Calculated properties

- Ag2BeSnSe4 in I-4, Be vacancy: HSE06 (remark: further charges may be stable) E(0/-) - E_VBM 0.38 eV, E_CBM - E(0/-) 1.05 eV, E(-/2-) - E_VBM 0.63 eV, E_CBM - E(-/2-) 0.80 eV
- Hf2ON2 in I4/mmm, tetragonal, Vac_N: r²SCAN with HSE06 band edges (remark: further charges may be stable) E(+/0) - E_VBM 2.99 eV
- YCuTe2 in P3m1, Te vacancy, site 1b at 1/3 2/3 0.75: HSE06 (remark: further charges may be stable) E(2+/0) - E_VBM 0.24 eV, E_CBM - E(2+/0) 0.89 eV
- WMoS4 in Cmm2, interstitial Mo: HSE06 E(2+/+) - E_VBM 0.40 eV
- ordered GaSb0.25As0.75 in P-43m, cubic, H_i: r²SCAN+rVV10 with HSE06 band edges (remark: further charges may be stable) E(+/-) - E_VBM 0.51 eV, E_CBM - E(+/-) 0.32 eV
- Sc2TeS2 in Immm, orthorhombic, H_i: HSE06 E(+/-) - E_VBM 1.30 eV, E_CBM - E(+/-) 0.23 eV
- Rb2Pd3Se4 in Fddd, orthorhombic, Ba_Rb: DD-RSH-CAM (remark: further charges may be stable) E(+/0) - E_VBM 1.78 eV, E_CBM - E(+/0) 0.28 eV
- BaZnAsF in P4/nmm, tetragonal, As_F: r²SCAN with HSE06 band edges E(+/0) - E_VBM 0.18 eV
- tricalcium aluminate in I4/mmm, tetragonal, Fe_Al: r²SCAN with HSE06 band edges E(+/0) - E_VBM 1.11 eV
- ordered Mg0.5Cd0.5O in R3m, rhombohedral, Vac_O, site 3a: 0 0 0.89: r²SCAN with HSE06 band edges (remark: further charges may be stable) E(2+/+) - E_VBM 0.85 eV
- 1T-hafnium diselenide, Nb_Hf: HSE06 E(+/0) - E_VBM 0.41 eV, E_CBM - E(+/0) 0.77 eV, E(0/-) - E_VBM 0.86 eV, E_CBM - E(0/-) 0.32 eV
- lanthanum vanadate in P21/c, monoclinic, Va_V: r²SCAN with HSE06 band edges E(2+/+) - E_VBM 2.17 eV, E(+/0) - E_VBM 2.32 eV
- ScSbSe3 in R3m, rhombohedral, F_Se, site 3a: 0 0 0.38: HSE06 E(+/-) - E_VBM 0.78 eV, E_CBM - E(+/-) 0.45 eV
- KAgHfTe2Se in P21/m, monoclinic, Vac_Ag: DD-RSH-CAM E(+/0) - E_VBM 0.01 eV, E_CBM - E(+/0) 0.78 eV, E(0/-) - E_VBM 0.04 eV, E_CBM - E(0/-) 0.75 eV
- MgHfN2 in I41/amd, tetragonal, Nb_Hf: r²SCAN with HSE06 band edges (remark: further charges may be stable) E(+/0) - E_VBM 1.78 eV, E_CBM - E(+/0) 0.00 eV
- BaZn2(PO4)2 in P21/c, O vacancy, site 4e at 0.44 0.65 0.62: r²SCAN with HSE06 band edges (remark: further charges may be stable) E(2+/0) - E_VBM 2.36 eV, E_CBM - E(2+/0) 3.76 eV
- boron subarsenide (B6As), Sn_As: HSE06 E(0/-) - E_VBM 1.08 eV, E_CBM - E(0/-) 2.32 eV
- GeAsSe in C2/m, monoclinic, Vac_As: DD-RSH-CAM E(+/0) - E_VBM 0.30 eV, E_CBM - E(+/0) 0.85 eV, E(0/-) - E_VBM 0.44 eV, E_CBM - E(0/-) 0.71 eV
- BaTe4O9 in C2/c, V on Te's site, site 8f at 0.11 0.17 0.28: r²SCAN with HSE06 band edges E(+/0) - E_VBM 2.46 eV, E_CBM - E(+/0) 1.84 eV, E(0/-) - E_VBM 2.69 eV, E_CBM - E(0/-) 1.60 eV, E(-/2-) - E_VBM 2.71 eV, E_CBM - E(-/2-) 1.59 eV
- calcium scandate in Fd-3m, cubic, O_i: r²SCAN with HSE06 band edges (remark: further charges may be stable) E(0/2-) - E_VBM 2.77 eV, E_CBM - E(0/2-) 2.80 eV
- stannite Cu2HgSiTe4 in I-42m, tetragonal, H_i: HSE06 E(+/-) - E_VBM 0.42 eV, E_CBM - E(+/-) 0.47 eV
- half-Heusler yttrium platinum antimonide, O_Sb: HSE06 (remark: further charges may be stable) E(0/-) - E_VBM 0.19 eV, E_CBM - E(0/-) 0.60 eV
- 1T-tin diselenide, Nb_Sn: HSE06 E(0/-) - E_VBM 1.19 eV, E_CBM - E(0/-) 0.12 eV
- Na2PtSe2 in Cmc21, orthorhombic, Pt_i: HSE06 (remark: further charges may be stable) E(+/0) - E_VBM 0.43 eV, E_CBM - E(+/0) 1.40 eV
- tetragonal zircon bismuth vanadate in I41/amd, tetragonal, vanadium antisite on the Bi site: DD-RSH-CAM (remark: further charges may be stable) E(2+/+) - E_VBM 0.71 eV
- ordered AlSb0.75As0.25 in P-43m, cubic, O_As: DD-RSH-CAM E(+/-) - E_VBM 0.81 eV, E_CBM - E(+/-) 0.66 eV
- magnesium cyanamide in R-3m, rhombohedral, Ce_Mg: r²SCAN with HSE06 band edges E(+/0) - E_VBM 3.71 eV, E_CBM - E(+/0) 1.37 eV, E(0/-) - E_VBM 3.73 eV, E_CBM - E(0/-) 1.35 eV
- BaAl2Te4 in P4/nbm, tetragonal, Al_Te: r²SCAN+rVV10 with HSE06 band edges (remark: further charges may be stable) E(3+/+) - E_VBM 0.53 eV, E_CBM - E(3+/+) 1.72 eV
- ordered AgSn0.5Ge0.5S2 in Pmn21, orthorhombic, Sb_Sn: HSE06 E(+/0) - E_VBM 1.34 eV, E_CBM - E(+/0) 0.85 eV, E(0/-) - E_VBM 1.58 eV, E_CBM - E(0/-) 0.61 eV
- thallium bismuth sulfide in R-3m, rhombohedral, Tl_Bi: HSE06 (remark: further charges may be stable) E(0/2-) - E_VBM 0.38 eV, E_CBM - E(0/2-) 0.45 eV
- Be2PN3 in Cmc21, Si on N's site, site 4a at 0 0.35 0.86: r²SCAN with HSE06 band edges (remark: further charges may be stable) E(3+/+) - E_VBM 2.20 eV, E_CBM - E(3+/+) 4.13 eV
- GaAl2P3 in Cc, monoclinic, Vac_Al, site 4a: 0.5 0.08 0.5: r²SCAN with HSE06 band edges (remark: further charges may be stable) E(3+/+) - E_VBM 0.49 eV, E_CBM - E(3+/+) 1.80 eV, E(+/-) - E_VBM 1.11 eV, E_CBM - E(+/-) 1.18 eV, E(-/2-) - E_VBM 1.38 eV, E_CBM - E(-/2-) 0.91 eV